Computed values

MgBaH₂O₂At₂ (Cm, no. 8) | PBEsol | ΔHf: -1.66 eV atom⁻¹
KHClI (Pm, no. 6) | HSE06 | V/N: 38.8 Å³ per atom
PbNiO₃ (R3̄, no. 148) | HSEsol | theoretical band gap: 1.79 eV
BiZnCu (F4̄3m, no. 216) | LDA | K0: 84 GPa
rock-salt ZnO (Fm-3m) | HSE06 | a-axis length: 4.274 angstrom | density: 6.921 g/cm^3 | average distance from each atom to its closest neighbor: 2.137 angstrom | min. Zn–1NN distance: 2.137 angstrom | distance from Zn to its farthest first-shell neighbor: 2.137 angstrom [observed: a = 4.28 Å (rock-salt (NaCl), metastable, retained after pressure release, energy-dispersive X-ray diffraction), density 6.91 g/cm³ (rock salt)]
Ga₂Y₂ScN₅ (R3m, no. 160) | PBEsol | min. optical phonon freq. at Γ (imag. as negative): 12.88 cm^-1 | orientationally averaged electronic relative permittivity εr,∞: 7.187 | directionally averaged long-wavelength refractive index: 2.681
RbNaO (F-43m) | r2SCAN | ΔHf: -1.07 eV atom⁻¹
InAuHf (F4̄3m, no. 216), +2% (001) biaxial strain, out-of-plane dimension fixed | PET-OMat-S (machine-learned potential) | strain energy: 13.23 meV/atom | direction-averaged in-plane stress σip (positive for tension): 4.499 GPa
Al₂CaSrSi₂O₈F₂ (C2, no. 5), -2.25% (010) biaxial strain, out-of-plane dimension fixed | PBEsol | static dielectric constant ε0: 9.5
Si₄GeSn₃ (P2, no. 3) | r2SCAN | min. Sn–1NN distance: 2.579 angstrom | distance from Sn to its farthest first-shell neighbor: 2.729 angstrom
InNb₃ (Cmmm, no. 65) | r2SCAN | room-temperature resistivity: 26.0 μΩ-cm
WSi (P4/nmm) | HSE06 (remark: without LO-TO splitting) | maximum zone-center phonon frequency (no LO-TO splitting): 400 cm^-1
CdNa₂SiSeTe₃ (Cm, no. 8) | SevenNet-l3i5 (machine-learned potential) | K0: 17 GPa
Ni₄Sr₂SiGe₃ (Amm2, no. 38) | r2SCAN | mean nearest-neighbour (NN) distance of germanium for a coordination number of 4: 2.360 angstrom
Sn₂Cu₃S₂ (R3̄m, no. 166), using the Pd₃Sn₂S₂ cell parameters | LDA (remark: doubtful) | D(E) averaged from about 0.2 eV below to about 0.2 eV above EF: 0.455 states/eV per atom
VTaN₂ (P321, no. 150) | PET-OMAD-S (machine-learned potential) | min. optical phonon freq. at Γ (imag. as negative): 155.1 cm^-1